DFT results

1. LaPaN2Se in P4mm, temperature: 300: Boltzmann equation in r²SCAN BTE-calculated mean phonon thermal conductivity κph at 300 K using the r²SCAN functional 11.07 W/m·K